We ran transition-state theory on r²SCAN+rVV10 (no better than guessing on published processes) on the initial uptake of tricarbonyl(2,3-dimethylbutadiene)ruthenium with no inhibitor on bare Ru(0001) versus amorphous Si3N4 with 4.3 F and 4.3 NH per nm² (precursor at 10 Pa) (remark: this method missed its lab check on sticking probabilities; first steps on ideal surfaces, not a film's selectivity; one patch of a glass that a learned potential made; the slab has a lower form; this approach missed its lab check on selectivity; uptake on Ru(0001) may be too high; uptake on fluorinated Si3N4 may be too high) and found that its log₁₀ of the Ru(0001)-to-fluorinated Si3N4 uptake rate ratio at 150 °C is 17.2, its log₁₀ of the Ru(0001)-to-fluorinated Si3N4 uptake rate ratio at 250 °C is 14.8 and its log₁₀ of the Ru(0001)-to-fluorinated Si3N4 uptake rate ratio at 350 °C is 13.1.